DFT results

At the RPBE on rescaled rev-vdW-DF2 geometries level, a layer of atomic N on the Ir(111) surface (10.3 N atoms per nm²) (remark: the same calculation in rev-vdW-DF2 missed its lab check on pure metals; metastable, as a structure with two adatoms bonded lies lower) shows a mean adsorption energy per N atom (N taken from gaseous NH3 minus 3/2 H2, negative if exothermic) of 1.54 eV.
According to r2SCAN+rVV10 on rescaled rev-vdW-DF2 geometries, a layer of atomic N on the Si-terminated C54-TiSi2(111) surface (axes a < b < c, 4.4 N atoms/nm²) (remark: the same calculation in rev-vdW-DF2 missed its lab check on pure metals; the clean surface is partly reconstructed) has a mean adsorption energy per N atom (N taken from gaseous NH3 minus 3/2 H2, negative if exothermic) of -0.46 eV.
According to BEEF-vdW on rescaled rev-vdW-DF2 geometries, a layer of atomic N on the W(110) surface (5.3 N atoms per nm²) (remark: the same calculation in rev-vdW-DF2 missed its lab check on pure metals) has a mean adsorption energy per N atom (N taken from gaseous NH3 minus 3/2 H2, negative if exothermic) of -0.95 eV.
According to rev-vdW-DF2, a layer of atomic N on the Rh(111) surface (10.6 N atoms per nm²) (remark: this method missed its lab check on pure metals; metastable, as a structure with two adatoms bonded lies lower) has a mean adsorption energy per N atom (N taken from gaseous NH3 minus 3/2 H2, negative if exothermic) of 1.06 eV.